Calculated properties

[DFT-LDA] PbSe, 2D slab, untwisted bilayer, Pb facing a hollow of the other layer: binding energy of the two layers = 0.313 J/m²
[DFT (PBEsol)] rhombohedral B4AsPSb2 (space group R3m), (2+2) SL: energy of formation = 0.18 eV/atom
[DFT (PBEsol)] tetragonal Sn2Ge2SeSTe2 (space group P4mm), (2+2) SL: density = 5.892 g/cm³, mean distance to the nearest neighbour = 2.733 Å, lattice constant a = 4.147 Å, lattice constant c = 24.55 Å, mean distance from Se to its nearest neighbour = 2.597 Å, mean distance from S to its nearest neighbour = 2.435 Å
[LDA+U] CoO2, 2D slab, bilayer, parallel stacking, O over O: largest spin moment on one atom = 1.077 μB
[DFT (PBEsol)] orthorhombic CrMo (space group Cmme), (2+2) SL: density of states within about 0.4 eV of the Fermi level = 0.820 states/eV per atom, Drude plasma energy (mean over directions) = 7.257 eV, resistivity times mean free path, ρλ (mean over directions) = 6.042 10⁻¹⁶ Ω m²
[DFT-LDA] NbS2, 2D slab, bilayer, parallel stacking, S over S: density of states within about 0.2 eV of the Fermi level = 0.832 states/eV per atom
[rev-vdW-DF2] orthorhombic TiTaSi4 (space group F222): calculated band gap = 0.00 eV
[PET-MAD-S 1.6 (machine-learned potential)] GeSb2S4, 2D slab (remark: doubtful: it includes the strain energy of another functional's geometry): energy of formation = -0.19 eV/atom
[DFT (PBE)] orthorhombic Sc4AlGaN6 (space group Pmmn), (2+2) SL: hole mass (harmonic mean over directions) = 0.414 m_e
[r2SCAN+rVV10] BeBrCl (space group Ima2), 1 + 1 superlattice: shear modulus (Hill average) = 8.12 GPa, Young's modulus (Hill average) = 20.16 GPa, Poisson's ratio (Hill average) = 0.241
[DFT (PBE)] cubic ScRu3C (space group Pm-3m) (remark: doubtful): density of states within about 0.4 eV of the Fermi level = 0.693 states/eV per atom
[TPSS] monoclinic Fe2Sb2PS (space group Pm): net moment = 0.18 μB/atom
[rev-vdW-DF2] orthorhombic YIrAl (space group Imma) (remark: doubtful: it includes the strain energy of another functional's geometry): energy of formation = -0.88 eV/atom
[DFT-LDA] tetragonal Zn2GeS4 (space group I-42m): volume = 19.8 Å³/atom
[WC] IrPt (space group P-3m1), 2 + 2 superlattice: calculated band gap = 0.00 eV
[DFT-LDA] tetragonal MoGeSi (space group I4mm): density of states within about 0.4 eV of the Fermi level = 0.203 states/eV per atom
[RPBE] AlInB2N4 (space group P3m1), 1 + 1 superlattice: energy of formation = -0.17 eV/atom
[r2SCAN meta-GGA] cubic Zr6AlSn (space group Pm-3): density of states within about 0.4 eV of the Fermi level = 1.162 states/eV per atom
[r2SCAN meta-GGA] tetragonal Hf2N (space group P42/mnm): calculated band gap = 0.00 eV
[rev-vdW-DF2] LuTlPI, 2D slab, bilayer, parallel stacking, Tl over I (remark: doubtful): electron affinity = 4.01 eV
[DFT (PBEsol)] CdZnSSe (space group R3m) (remark: doubtful: it includes the strain energy of another functional's geometry): energy of formation = -0.60 eV/atom
[DFT (PBEsol)] orthorhombic PdPtSi2 (space group Pmn21), (2+2) SL: volume = 14.7 Å³/atom
[PET-OMat-S (machine-learned potential)] monoclinic Sc2In2AlGaN6 (space group Cm), (2+2) SL: energy of formation = -0.86 eV/atom
[PBE+D3(BJ)] TiSSe, 2D slab, bilayer, 180° twist, S on top of Ti (remark: doubtful): work function = 5.41 eV
[WC] monoclinic ordered Hf0.5Ti0.5C (space group C2/m): density of states within about 0.4 eV of the Fermi level = 0.165 states/eV per atom
[PET-OMat-S (machine-learned potential)] rhombohedral CoRuO3 (space group R3c) (remark: not the ground state): elastic constant C44 = 59.02 GPa, highest zone-centre vibration of the computed cell = 556.0 cm⁻¹
[PBE+D3(BJ)] trigonal MoWS3Se (space group P3m1), (1+1) SL: calculated band gap = 0.73 eV
[PBE+D3(BJ)] BiSbS3, sheet, two layers, parallel, S over Bi (remark: doubtful): electron affinity = 5.27 eV
[PBE+D3(BJ)] HfSTe, 2D slab, bilayer, parallel stacking, Te over S: calculated band gap = 0.00 eV
[r2SCAN meta-GGA] chalcopyrite AgGaSe2: calculated band gap = 0.84 eV; vs observed: band gap = 1.8 eV (chalcopyrite, 298 K)
[PBE+D3(BJ)] GeSSe, 2D slab (remark: doubtful: the gap is so narrow that the bands may be crossed or inverted): calculated smallest direct gap = 0.714 eV
[mBJ] tetragonal SrTiO3 (space group P4mm) (remark: doubtful): hole mass (harmonic mean over directions) = 1.401 m_e